Simulation summary

[BEEF-vdW, on RPBE's structures] Ni5Cu4(0001) slab [P-3m1], slab: large: COOH adsorption energy (BEEF-vdW) = -0.07 eV, HCOO adsorption energy (BEEF-vdW) = -0.96 eV, ΔE(*COOH) − ΔE(*HCOO) from DFT with BEEF-vdW = 0.89 eV
[BEEF-vdW, on RPBE's structures] CaCu2In(100) slab [Pmma], slab: large: COOH adsorption energy (BEEF-vdW) = -1.55 eV, HCOO adsorption energy (BEEF-vdW) = -2.98 eV, ΔE(*COOH) − ΔE(*HCOO) from DFT with BEEF-vdW = 1.43 eV
[BEEF-vdW, on RPBE's structures] CuGeAsTe(0001) slab [R3m]: COOH adsorption energy (BEEF-vdW) = -0.15 eV, ΔE(*COOH) − ΔE(*HCOO) from DFT with BEEF-vdW = 0.58 eV, HCOO adsorption energy (BEEF-vdW) = -0.72 eV
[BEEF-vdW, on RPBE's structures] L10 MnGa(101) slab [P4/mmm]: COOH adsorption energy (BEEF-vdW) = -0.56 eV, ΔE(*COOH) − ΔE(*HCOO) from DFT with BEEF-vdW = 1.02 eV, HCOO adsorption energy (BEEF-vdW) = -1.58 eV
[BEEF-vdW, on RPBE's structures] Sr4Au3Zn(001) slab [Pmm2]: COOH adsorption energy (BEEF-vdW) = -1.61 eV, ΔE(*COOH) − ΔE(*HCOO) from DFT with BEEF-vdW = 1.76 eV, HCOO adsorption energy (BEEF-vdW) = -3.37 eV